Calculated properties

r2SCAN with HSE06 band edges gives the Cd₂SeTe(001)–vanadium interface (remark: this method failed a lab check: a barrier's change between two contacts on one III–V crystal; this method failed a lab check: a barrier's change between two nitrides or other such compounds on Si or Ge) a Schottky barrier Φn of 0.0410 eV and a Schottky barrier Φp of 1.06 eV.

r2SCAN+rVV10 with HSE06 band edges predicts that rhombohedral calcium cyanamide (011̄2) with an α-W(110) overlayer (remark: this method failed a lab check: a barrier's change between two metals on one substrate) has a Schottky barrier Φn of 1.72 eV and a Schottky barrier Φp of 3.14 eV.